Calculated properties

At the PBE level, the (112̄0) surface of MgIn₂N₂ (magnesium indium nitride) (R3̄m) (6.7 Å thin film) shows a surface formation energy of 1.0 J/m^2.
According to PBEsol, a neutral carbon monovacancy (VC) in SiC (I4̄m2) (32-atom supercell at +1% equibiaxial strain parallel to (001), Si-rich growth conditions) has an E_f of 4.0 eV.
According to AM05, zinc substituting for aluminum (ZnAl) (site 2 of 3) in tohdite (HAl₅O₈) (1 of 10 replaced) has a cell spin magnetic moment of 1 Bohr magnetons and a max. atomic spin moment m_s of 0.223 Bohr magnetons.
According to PBE, Pt2Pd2Al3Zn (Fmm2) has a density of electronic states g(E) within roughly 0.4 eV on either side of the Fermi level of 0.370 states/eV per atom.
At the PBEsol level, the B27 TiSi(010) surface (3.6 Å thin film) shows an average nearest-neighbor distance of 2.471 Å, a film thickness t from the outermost nuclear positions of 2.096 Å and a shortest interatomic distance of 2.385 Å.
At the PBEsol level, calcium substituting for sodium (CaNa) in NaHF₂ (I4/mcm) (1 of 8 replaced) shows a substitution energy E_sub of 0.6 eV.
According to PBEsol, the (010) surface of AgCuAl (Imm2) (6.3 Å film) has a surface formation energy of 1.5 J/m^2.
According to PBEsol, a neutral native cobalt interstitial (Coᵢ) in Co₃NiSi₈ (cobalt nickel silicide) (Cmmm) (calculated in a cell of 24 atoms) has a greatest distance moved by any host atom of 0.087 Å.